First-principles data

CaWO4 (I41/a), on the r2SCAN structure
functional: r2SCAN with independent particles and G0W0's gap, at 589 nm
refractive index: 1.95
birefringence: 0.0417
expt.: refractive index 1.918 (scheelite, at 589 nm), size of the birefringence 0.017 (scheelite, single crystal, natural gem mineral)